Calculated properties

We ran HSE on Ca on Al's site next to interstitial H in wurtzite AlN (P63mc) (charge +1, spin 1/2, about C1 symmetry, nucleus: N with 4 Al at 1.86 to 1.90 Å, 2.8 Å from the atom with the most spin) and found that its net p spin on the atom (in its PAW sphere) is 0.044 electrons.